Simulation summary

We ran ωB97X-D3(BJ) on gaseous HfF4(PH3)⁻ (doublet, anion of: tetrafluoro(phosphine)hafnium) and found that its largest F-Hf-P angle is 142 degrees.
When gaseous HfF4(PMe3)⁻ (doublet, anion of: tetrafluoro(trimethylphosphine)hafnium) is calculated with ωB97X-D3(BJ) (remark: the ion is at best metastable), the largest F-Hf-P angle is 161 degrees.